First-principles data

crystal	space group	system	functional	work function [eV]
Zn5ScCa4(001) slab	P4/mmm	terminated by Ca over Zn	r²SCAN	3.20
Co16Nb6Si7(111) slab	Fm-3m	terminated by 3 Si over Co	r²SCAN	4.70
Ta3B4	Immm	(001) surface, ending in Ta over B	r²SCAN	4.14
V3AsTe3	P63/m	(10-10) surface, ending in Te over V	r²SCAN	5.25